First-principles data

r2SCAN+SOC run on Cs2BiF6 (cesium bismuth fluoride) (P-3m1) (remark: doubtful: the average over energy may be far from the value at the Fermi level itself, and can even change the other way) finished: density of states within about 0.2 eV of the Fermi energy = 0.572 states/eV per atom
DD-r2SCANH run on H2MnP2O7 (C2/c), As dopant on a P site (As_{P}), sublattice concentration 1/8 finished: calculated largest spacing between adjacent energy levels near the Fermi level = 7.290 eV, calculated energy separation between the highest filled and lowest empty states = 7.290 eV, net spin magnetic moment per cell = 20 Bohr magnetons, highest spin moment of any atom = 4.460 Bohr magnetons
hybrid DFT (HSE06) run on CsAuTeSe2 (C2/c) finished: average volume per atom = 37.2 A^3/atom
DFT (PBEsol) run on intermetallic PtAg3Cu4 (Pmm2), Pd dopant on a Cu site (Pd_{Cu}) (site 1 of 4), Pd doping level: 12.5% finished: density of states within about 0.4 eV of the Fermi energy = 0.338 states/eV per atom